| Compound | Symmetry | Case | Theory | Remark | Result |
|---|---|---|---|---|---|
| Si: the Si(001) surface with 1 As, 2 P and 2 H added, structure 1d59ef | - | - | r2SCAN meta-GGA | - | E − E<sub>start</sub> -0.19 eV |
| Sb impurity in Ag at 400 °C and −1.5 GPa | - | - | PBEsol barriers and modes in the five-frequency model | positive pressure is hydrostatic tension | decimal logarithm of the solute diffusion coefficient in square centimetres per second -14.58 |
| BaSi2O5 | Pmn21 | - | HSE06 hybrid DFT | - | computed smallest direct band-gap energy E<sub>g</sub>,dir 6.87 eV |
| Y<sub>3</sub>CNF<sub>2</sub> | R3m, No. 160 | - | HSE06 hybrid DFT | - | net magnetic moment μ 0.0 Bohr magnetons per atom |
| Ru(0001)-supported Ir<sub>3</sub>Pt | - | - | RPBE | - | ε<sub>d</sub> -2.12 eV; lowest swap energy with the first subsurface layer 0.20 eV; vertical distance of OH above the scaling line 0.09 eV |
| AcGaGe | P6/mmm, No. 191 | - | r2SCAN meta-GGA | - | density 7.91 g cm⁻³; cohesive energy 4.16 eV per atom; DOS(E<sub>F</sub>) 0.234 per eV per atom |
| cation-first AlIn<sub>3</sub>As<sub>2</sub>Sb<sub>2</sub>/InAs interface with InAs under +0.25% strain | - | - | DFT (PBEsol) | - | magnitude of the lattice strain in the barrier layer 1.68 % |
| Ni6Ge6H | Cm | no spin | r2SCAN meta-GGA | - | density 7.76 g cm⁻³; cohesive energy 4.27 eV per atom; DOS(E<sub>F</sub>) 0.319 per eV per atom |